With r2SCAN+rVV10, we obtain for Fr2HgPdCl6 (space group I4/mmm, no. 139) a m_e* of 0.94 m_0.
Calculations on Zr4FeCo3 (space group I4/mmm, no. 139) with r2SCAN yield an avg. Bader vol. (Zr) of 14.4 Å3, an avg. Bader vol. (Fe) of 18.6 Å3 and an avg. Bader vol. (Co) of 18.5 Å3.